Formula	Symmetry	System	Theory	Remark	Result	experimental value
CsAlTe2	I4/mcm	-	HSE06	-	volume per atom 38 Å3/atom	-
monoclinic Mg3SeTe2	Cc	-	PBEsol	-	calculated min. direct gap 2.209 eV	-
tetragonal Hf2RuGe2	P4/mbm	-	PBEsol	-	DOS within ~0.2 eV of EF 0.311 states/eV per atom; G_VRH 82.98 GPa; Hill-averaged Young's modulus 215.3 GPa; elastic stiffness constant C11 259.5 GPa; elastic stiffness constant C12 184.3 GPa; elastic stiffness constant C13 117.2 GPa	-
trigonal Au2In6Sn (10-10) surface	P-3m1	4.0 Å slab	PBEsol	-	work function φ 4.0 eV	-
rhombohedral Rh (0001) surface	R-3m	6.5 Å slab	PBEsol	-	surface formation energy 2.3 J/m^2	-
orthorhombic Ca2CuO3	Immm	point defect Te_Cu, 1 out of 5	HSE06	doubtful: it includes the strain energy of another functional's geometry	energy of substitution 1.2 eV	-
tetragonal RhAu4	I4/m	-	PET-OMat-S (machine-learned potential)	-	volume per atom 17 Å3/atom	-
NbNiAl2	P4/mmm	-	r²SCAN-L	-	DOS within ~0.2 eV of EF 0.439 states/eV per atom; average band velocity magnitude at EF 4.328 10⁵ m/s	-
tetragonal Ga2Al (001) surface	P4/mmm	18.4 Å slab	r²SCAN+D3(BJ)	-	work function φ 4.3 eV	-
MgLaAg2	P63/mmc	(10-10) surface, 8.3 Å film	PET-OMAD-S (machine-learned potential)	-	surface formation energy 1.0 J/m^2	-
FeCoNi2	P-3m1	(11-20) surface, 7.4 Å film	r2SCAN	-	mean nearest-neighbor separation 2.393 angstrom; separation of the film's two opposite outermost atomic planes 6.275 angstrom; closest atom–atom distance 2.318 angstrom	-
LiYbPb	P-6m2	(11-20) surface, 9.7 Å film	LDA	doubtful: it includes the strain energy of another functional's geometry	surface formation energy 0.9 J/m^2	-
triclinic Zn12SiGe5O24	P1	-	r2SCAN	-	CBM effective mass 0.32 m_0	-
trigonal CsScMnBr6 (11-20) surface	P312	6.8 Å slab	r2SCAN	-	net magnetic moment μ 0.6 μB/atom	-
orthorhombic IrRh2Co4	Imm2	-	PBEsol	-	unit-cell edge length a 2.602 angstrom; lattice parameter b 3.572 angstrom; length of lattice vector c 18.01 angstrom; theoretical density 12.57 g cm⁻³; mean nearest-neighbor separation 2.473 angstrom; mean separation ⟨d⟩ between iridium and its 12 closest neighbors 2.603 angstrom	-
hexagonal ZrCuAl (10-10) surface	P-62m	17.0 Å slab	r²SCAN+D3(BJ)-ATM	-	work function φ 3.6 eV	-
monoclinic BaLa2SnO6	P2_1/c	-	SevenNet-0 (machine-learned potential)	without LO-TO splitting	ω_max(Γ) 571 1/cm	-
In6AlGaSe6S2	P1	-	HSE06+D3	-	theoretical density 4.898 g cm⁻³; mean nearest-neighbor separation 2.515 angstrom; unit-cell edge length a 7.822 angstrom; lattice parameter b 7.835 angstrom; length of lattice vector c 8.738 angstrom; mean separation ⟨d⟩ between gallium and its 4 closest neighbors 2.528 angstrom	-
monoclinic CdSnGe2O6 (001) surface	C2/c	10.5 Å slab	SG4	-	conduction band minimum below the vacuum level 3.8 eV	-
tetragonal Ni5AsTe2	I4/mmm	-	r²SCAN+rVV10	-	volume per atom 16 Å3/atom	-
hexagonal CoO (10-10) surface	P6_3mc	7.0 Å slab	r2SCAN	not the ground state	work function φ 5.8 eV	CoO (Fm-3m): work function 4.6 eV (photoemission spectroscopy)
Y2PdGa7	P-4m2	-	vdW-DF3-opt1	-	DOS within ~0.4 eV of EF 0.320 states/eV per atom	-
tetragonal UNi2P2 (100) surface	I4/mmm	7.4 Å slab	HSE06	doubtful: it includes the strain energy of another functional's geometry	surface formation energy 1.7 J/m^2	-
Hf2TiSe2Te4	C2/m	sheet, 2 layers	HSE06+D3(BJ)	-	calculated E_gap 0.0 eV	-